DFT results

| Crystal | System | Method | Remark | Reverse barrier [eV] |
|---|---|---|---|---|
| silicon dangling bond with three oxygen back bonds near the interface between SiO$_{2}$ and Si(001) (model 2) | 2.6 Å into the amorphous SiO2 from interface 1, total charge +1, reaction: Si-H → bare Si + H on a nearby anion | HISS | one path at one site in one model; the products have a lower arrangement; the same calculation in HSE06 missed its lab check | 0.99 |